First-principles data

According to r2SCAN+SOC, the WMoGe4 (0 1 0) surface (space group #65) (t_film = 16.4 Å) has a DOS within ~0.2 eV of E_F of 0.436 states/eV per atom.

According to HSE06+D3(BJ), a V_{Sb}^0 center (next to 1 Se and 5 Te) in Sb2SeTe2 (space group #2) (30-atom supercell, elemental reference states) (remark: doubtful: it includes the strain energy of another functional's geometry) has a formation enthalpy of 2.27 eV.

According to HSE06, the Ni2AgCu5 (1 1 0) surface (space group #25) (t_film = 4.2 Å) has a work function φ of 4.78 eV.

At the SevenNet-0+D3(BJ) (machine-learned potential) level, Au substituting for Mg in MgO (space group Fm-3m) (1 in 16) shows an energy of substitution of 6.91 eV.

According to PBEsol, Ta3IrRh2 (space group P4/mmm) has a lowest Γ-point phonon frequency excluding acoustic modes (imaginary reported as negative) of 71.43 cm⁻¹.

At the PBEsol level, a film with its surfaces parallel to the (001) planes of SrMg2Ag (approx. thickness 13 Å, Cd instead of the outermost Mg) shows a calculated band-gap energy of 0.00 eV.

At the r2SCAN+D3(BJ) level, the (010) surface of InAlSb2 (space group Cm) (11.2 Å film) (remark: doubtful) shows a DOS within ~0.2 eV of E_F of 0.414 states/eV per atom.

At the r2SCAN+SOC level, a Pb_{Si} center in L12 trinickel silicide (1 in every 8 substituted) shows an energy of substitution of 3.10 eV.

According to HISS, the (100) surface of Ca2CuFeO3S (space group P4/nmm) (5.6 Å film) (remark: doubtful: the run may have ended in a false, metastable or unconverged electronic or spin state) has a calculated band-gap energy of 0.00 eV.

At the LAK level, GaBN2 (space group P3m1) shows a mean atomic volume of 8.9 Å3/atom.

According to LDA, the Zr2VN3 (0 1 0) surface (space group #71) (t_film = 4.5 Å) (remark: doubtful) has a work function φ of 2.63 eV.

At the HSE06 level, the (10-10) surface of Ti3Ir2Zn3 (space group P-62m) (6.0 Å film) (remark: doubtful: it includes the strain energy of another functional's geometry) shows a surface energy σ of 2.40 J m-2.

At the PBEsol level, Au substituting for Ni in Y2PtNiC (space group P4/mmm) (1 in 6) shows an energy of substitution of 0.90 eV.

At the BEEF-vdW level, the MgNi2Cu3 (0001) surface (space group #166) (t_film = 6.3 Å) (remark: doubtful) shows a DOS within ~0.2 eV of E_F of 0.585 states/eV per atom.

According to HSE06, the LaZn4 (1 1 0) surface (space group #63) (t_film = 5.3 Å) (remark: doubtful: it includes the strain energy of another functional's geometry) has a surface energy σ of 0.99 J m-2.

At the MVS level, the (110) surface of MgAgBi (space group F-43m) (16.4 Å film) shows a calculated band-gap energy of 0.00 eV.

At the r2SCAN+SOC level, LaSn (space group #11) shows a mean atomic volume of 32.3 Å3/atom.

At the PBEsol level, PdCuIn4 (space group #97) (remark: without LO-TO splitting) shows a highest optical phonon frequency at Γ of 200 cm⁻¹.

According to PBEsol+U, a Vac_{V}^0 center in SrV2O5 (space group #11) (32-site supercell) (remark: doubtful: the run may have ended in a false, metastable or unconverged electronic or spin state) has a total spin moment m_s of the cell of 1 μB and a largest atomic spin magnetic moment of 0.694 μB.

According to PBEsol, the (110) surface of Hf5Zn3 (space group P4/mmm) (11.3 Å film) has a work function φ of 4.23 eV.

At the r2SCAN+D3(BJ) level, an atomically thin sheet of ZrSnS4 (space group #15) (number of layers: 1) shows an energy of cleavage of 0.30 J m-2.

According to LDA, a Sn_{Hf} center (10-fold site) in Hf3Te2 (space group #139) (1 in every 15 substituted) has a DOS within ~0.4 eV of E_F of 0.549 states/eV per atom.

According to HISS, the (010) surface of V3Cu (space group Cmmm) (3.9 Å film) has a calculated band-gap energy of 0.00 eV.

At the HSE06 level, the Ca2BiF (1 0 0) surface (space group #14) (t_film = 8.8 Å) shows a calculated direct gap E_g,dir of 1.229 eV.